Calculated properties

Q: What does PBEsol give for Zr4CN3 (C2/m, #12)?
A: The volume is 12.1 Å³/atom.

Task: estimate the HSEsol result for the (001) surface of SnGe5 (C2/m) (10.7 Å film, hydrogen-capped).
Answer: calculated smallest direct gap 1.185 eV

Q: What does PBE give for molybdenum replacing niobium (Mo_Nb) in SbNbS4 (P-6m2, #187) (substituted fraction x = 1/4)?
A: The density of states within about 0.4 eV of the Fermi level is 0.488 states/eV per atom.

Q: What does HSE06 give for Au substituting for Zn (next to 3 S and 1 Se) in CdZn2S2Se (P3m1) (1 in 8) (remark: doubtful)?
A: The net spin moment of the cell is 0.021 μB and the largest spin moment on one atom is 0.002 μB.

Task: estimate the PBE+D3(BJ) result for a nanosheet of InSb3Se3Te3 (Cm, #8) (layer count 1).
Answer: cleavage energy 0.44 J/m2

Q: What does PBE give for chlorine replacing oxygen (Cl_O) (site 1 of 3) in ScLuAl2O6 (P-3m1, #164) (substituted fraction x = 1/18)?
A: The net spin moment of the cell is 0.938 μB and the largest spin moment on one atom is 0.151 μB.

Q: What does MS2 give for B1 ScN?
A: The shear modulus (Hill average) is 175.8 GPa, the Young's modulus (Hill average) is 415.8 GPa, the elastic constant C11 is 443.4 GPa, the elastic constant C12 is 106.1 GPa, the elastic constant C44 is 180.7 GPa and the Poisson's ratio (Hill average) is 0.183.

Q: What does PBEsol give for a neutral missing boron atom (v_B) (site 2 of 2) in ScTaB4 (Pmmm, #47) (24-atom simulation cell)?
A: The density of states within about 0.4 eV of the Fermi level is 0.214 states/eV per atom.